crystal & symmetry & case & functional & remark & result \\
\hline
NbSi2 & P6_222 & Re solute, element-rich limits at μ_i = μ_i(pure element) or where a vacancy formation energy reaches zero, other compounds neglected & RPBE on r2SCAN geometries & the same calculation in r2SCAN missed its lab check & equilibrium activation energy of diffusion by Nb vacancies, from its most stable site (Nb-rich) 8.25 eV; equilibrium activation energy of diffusion by Nb vacancies, from its most stable site (Si-rich) 6.67 eV \\
NbN & P-6m2 & dissolved Ga, rich limits set by the pure elements or spontaneous vacancies, ignoring other compounds & r2SCAN & this method missed its lab check & equilibrium activation energy of diffusion by Nb vacancies, from its most stable site (Nb-rich) 5.78 eV; equilibrium activation energy of diffusion by N vacancies, from its most stable site (Nb-rich) 5.84 eV; equilibrium activation energy of diffusion by Nb vacancies, from its most stable site (N-rich) 3.12 eV; equilibrium activation energy of diffusion by N vacancies, from its most stable site (N-rich) 13.82 eV \\